{"compound": "orthorhombic PdPtSb", "space_group": "Pnma, no. 62", "method": "r²SCAN", "cell volume per atom [A^3/atom]": 18.4}
{"compound": "orthorhombic Ce2NCl2F", "space_group": "Ibam, no. 72", "method": "r2SCAN+U", "cell volume per atom [A^3/atom]": 19.8}
{"compound": "rhombohedral Na2SrAg2Sb2", "space_group": "R-3m, no. 166", "method": "r2SCAN+rVV10", "cell volume per atom [A^3/atom]": 26.1}
{"compound": "Y3Rh8In", "space_group": "R3m", "method": "r²SCAN", "cell volume per atom [A^3/atom]": 17.3}